Computed values

wurtzite GaN in P63mc, interstitial O, charge 0, Cs symmetry, local vibrational mode: the 3rd highest of 3, in a phonon gap by r2SCAN (remark: its lab check passed, but had no case like this) => isotope shift of the harmonic wavenumber (¹⁸O in place of ¹⁶O at the defect's O) -7.5 cm-1, isotope shift of the harmonic wavenumber (¹⁵N in place of ¹⁴N at an N 1.46 Å from the defect's O) -5.8 cm-1
monoclinic zirconium oxide, calcium–hydrogen complex (Ca_Zr–H_i), charge -1, C1 symmetry, local vibrational mode: the 2nd highest of 2, a bend or wag of H across its bond to O by r2SCAN => isotope shift of the harmonic wavenumber (D in place of the defect's H) -337.7 cm-1, harmonic H/D wavenumber ratio (D in place of the defect's H) 1.387
α-aluminium oxide, hafnium–hydrogen complex (Hf_Al–H_i), charge 0, C3 symmetry, local vibrational mode: the 2nd highest of 2, 2-fold degenerate by r2SCAN => isotope shift of the harmonic wavenumber (D in place of the defect's H) -327.7 cm-1, harmonic H/D wavenumber ratio (D in place of the defect's H) 1.359
diamond-cubic Ge in Fd-3m, Sb on Ge's site next to interstitial H, at the measured lattice, charge 0, C3v symmetry, local vibrational mode: the highest of 2, mainly a stretch of Ge-H by r2SCAN (remark: the cell may be too small) => isotope shift of the harmonic wavenumber (D in place of the defect's H) -500.5 cm-1, harmonic H/D wavenumber ratio (D in place of the defect's H) 1.407
indium gallium zinc oxide in P2/m, silicon–vacancy complex (SiGa–VZn), Ga and Zn ordered in rows, charge -1, C1 symmetry, local vibrational mode: the 2nd highest of 4, mainly a stretch of O-Si by r2SCAN (remark: its lab check passed, but had no case like this) => isotope shift of the harmonic wavenumber (³⁰Si in place of ²⁸Si at the defect's Si) -10.1 cm-1, isotope shift of the harmonic wavenumber (¹⁸O in place of ¹⁶O at an O 1.65 Å from the defect's Si) -24.3 cm-1
beta-Si3N4 in P63/m, Mg on Si's site next to Ti on Si's site, charge -2, C1 symmetry, local vibrational mode: the 2nd highest of 4, mostly of atoms other than the defect's Mg by r2SCAN (remark: may lie within the host's longitudinal optical band) => isotope shift of the harmonic wavenumber (¹⁵N in place of ¹⁴N at an N 1.94 Å from the defect's Mg) -27.5 cm-1
diamond cubic Si in Fd-3m, C on Si's site next to Pt on Si's site, charge -1, Cs but nearly C3v symmetry, local vibrational mode: the highest of 2 by r2SCAN => isotope shift of the harmonic wavenumber (¹³C in place of ¹²C at the defect's C) -20.6 cm-1, isotope shift of the harmonic wavenumber (³⁰Si in place of ²⁸Si at a Si 1.94 Å from the defect's C) -2.8 cm-1
alpha-quartz SiO2 in P3221, C on Si's site next to interstitial K, charge +1, C1 symmetry, local vibrational mode: the 2nd highest of 4, in a phonon gap by r2SCAN (remark: its lab check passed, but had no case like this; may depend on the cell's size and k-points) => isotope shift of the harmonic wavenumber (¹³C in place of ¹²C at the defect's C) -21.5 cm-1
anatase (titanium(IV) oxide), hydrogen–hydrogen complex (H_i–H_i), charge +2, C2h symmetry, local vibrational mode: the highest of 4, shared by the defect's H and H by r2SCAN => isotope shift of the harmonic wavenumber (D in place of H at both of the defect's H) -974.8 cm-1, harmonic H/D wavenumber ratio (D in place of H at both of the defect's H) 1.375, isotope shift of the harmonic wavenumber (¹⁸O in place of ¹⁶O at an O 0.98 Å from the defect's H) -11.9 cm-1
ordered Hf0.5Zr0.5O2 in Pc, native oxygen interstitial (O_i), polar orthorhombic phase, Hf and Zr in alternate (001) planes, charge 0, at a 3-fold site of O, C1 symmetry, local vibrational mode: the only one, mainly a stretch of O-O by r2SCAN (remark: its lab check passed, but had no case like this; the structure may be metastable in r2SCAN) => isotope shift of the harmonic wavenumber (¹⁸O in place of ¹⁶O at the defect's O) -28.6 cm-1, isotope shift of the harmonic wavenumber (¹⁸O in place of ¹⁶O at an O 1.45 Å from the defect's O) -23.3 cm-1
4H-carborundum, nitrogen–oxygen complex (N_i–O_i), 4H polytype, charge -1, Cs symmetry, local vibrational mode: the 2nd highest of 5 by r2SCAN => isotope shift of the harmonic wavenumber (¹⁵N in place of ¹⁴N at the defect's N) -15.5 cm-1, isotope shift of the harmonic wavenumber (¹⁸O in place of ¹⁶O at the defect's O) -3.9 cm-1, isotope shift of the harmonic wavenumber (¹³C in place of ¹²C at a C 1.42 Å from the defect's N) -14.4 cm-1
monoclinic hafnium dioxide in P2_1/c, sulfur–hydrogen complex (S_O–H_i), charge +1, at a 3-fold site of O, C1 symmetry, local vibrational mode: the highest of 2, mainly a stretch of O-H by r2SCAN => isotope shift of the harmonic wavenumber (D in place of the defect's H) -971.9 cm-1, harmonic H/D wavenumber ratio (D in place of the defect's H) 1.376, isotope shift of the harmonic wavenumber (¹⁸O in place of ¹⁶O at an O 0.97 Å from the defect's H) -10.9 cm-1
wurtzite AlN in P63mc, interstitial C, charge -2, Cs symmetry, local vibrational mode: the highest of 2 by r2SCAN => isotope shift of the harmonic wavenumber (¹³C in place of ¹²C at the defect's C) -25.8 cm-1, isotope shift of the harmonic wavenumber (¹⁵N in place of ¹⁴N at an N 1.53 Å from the defect's C) -11.7 cm-1
zircon-type hafnium(IV) silicate, interstitial hydrogen atom (H_i), charge +1, C1 symmetry, local vibrational mode: the 3rd highest of 4, a bend or wag of H across its bond to O, in a phonon gap by r2SCAN (remark: its lab check passed, but had no case like this) => isotope shift of the harmonic wavenumber (¹⁸O in place of ¹⁶O at an O 1.00 Å from the defect's H) -4.4 cm-1
zinc monoxide, nitrogen–vacancy complex (NO–VO), charge -1, Cs symmetry, local vibrational mode: the 2nd highest of 3, mainly a stretch of Zn-N by r2SCAN (remark: its lab check passed, but had no case like this) => isotope shift of the harmonic wavenumber (¹⁵N in place of ¹⁴N at the defect's N) -17.7 cm-1
β-gallia, carbon–gallium complex (C_O–Ga_i), charge +1, at a 3-fold site of O and a 4-fold site of Ga, C1 but nearly Cs symmetry, local vibrational mode: the only one by r2SCAN (remark: its lab check passed, but had no case like this) => isotope shift of the harmonic wavenumber (¹³C in place of ¹²C at the defect's C) -32.0 cm-1
bixbyite indium sesquioxide, nitrogen–silicon complex (NO–SiIn), charge +3, C1 symmetry, local vibrational mode: the 6th highest of 6, mostly of atoms other than the defect's N and Si, in a phonon gap by r2SCAN (remark: its lab check passed, but had no case like this; may lie within the host's longitudinal optical band) => isotope shift of the harmonic wavenumber (³⁰Si in place of ²⁸Si at the defect's Si) -0.8 cm-1
molybdenite (molybdenum(IV) sulfide) in P6_3/mmc, carbon-on-sulfur substitution (CS), 2H polytype, at the measured lattice, charge 0, C3v symmetry, local vibrational mode: the highest of 2, 2-fold degenerate by r2SCAN => isotope shift of the harmonic wavenumber (¹³C in place of ¹²C at the defect's C) -22.5 cm-1